At the optB88-vdW level, rock-salt scandium nitride ((110) biaxial strain, ε = -3%) shows a density of states within about 0.2 eV of the Fermi level of 0.026 states/eV per atom, an energy relative to the unstrained cell of 31.73 meV/atom and a mean in-plane stress, positive in tension of -15.50 GPa.

At the DFT-LDA level, rhombohedral ZrTi3S8 in R-3m, no. 166 shows a formation energy of -1.5 eV/atom.